First-principles data

crystal; system; theory; remark; uncorrected E_vac relative to O2 at 0 K [eV]
polar Pca2_1 Hf0.5Zr0.5O2(001) slab between the Ti faces of two TiN(111) electrodes shorted together; 8 cation planes thick, ordered alloy, rock-salt TiN strained to fit the film, abrupt single-domain model, polarization counted from cubic fluorite, polarized from bottom to top, with one O vacancy between cation planes 4 and 5 from the bottom, on a site that is threefold in the bulk, one per 79 Å², neutral cell; LDA on r2SCAN+rVV10 geometries; "not checked against measurements; the film became distorted at an interface"; 6.88
a shorted capacitor of polar (Pca21) Hf0.5Zr0.5O2 (111) between Rh(111) electrodes; 6 cation planes thick, ordered alloy, fcc Rh strained to fit the film, abrupt single-domain model, polarization counted from cubic fluorite, polarized from bottom to top, with one O vacancy just above cation plane 5 from the bottom (by its place in the cubic fluorite), on a site that is fourfold in the bulk, one per 45 Å², neutral cell; PBEsol on r2SCAN+rVV10 geometries; not checked against measurements; 5.36